First-principles data

| Compound | Space group | System | Functional | Thermal expansion anisotropy (α_max − α_min along the cell axes) from 300 K to 800 K in MD with a universal potential [ppm/K] |
|---|---|---|---|---|
| K2CaI4 | No. 55 | temperature: 800 | PET-MAD | 28.4 |